Formula  Symmetry  Case  Method  Remark  Result
SrAuSb  P-6m2  -  MS2  -  N(E) within ~0.2 eV of E_F 0.277 states/eV per atom; mean Fermi speed 4.440 10⁵ m/s
tetragonal Si7C  P-4m2, tetragonal  -1.6% equibiaxial strain in (110)  PBEsol  without LO-TO splitting  highest phonon wavenumber at q = 0 (without LO–TO splitting) 571 1/cm